r2SCAN meta-GGA run on amorphous InGaZnO4 of low density (4.75 g/cm³), O atom (bonded to 2 In and 2 Zn; 3.12 Å from the defect) at interstitial H (charge -1; as H on metal; nearest metals In at 1.9 Å, In at 2.1 Å, In at 2.8 Å, In at 2.8 Å and Zn at 2.9 Å) (remark: such values missed their lab check; a learned potential made the glass; the structure isn't a minimum in HSE06; usually not the lowest form at this charge; the sign means little, as η is near 1) finished: ¹⁷O QCC (C_Q) = 2.11 MHz, electric-field-gradient (EFG) asymmetry η = 0.97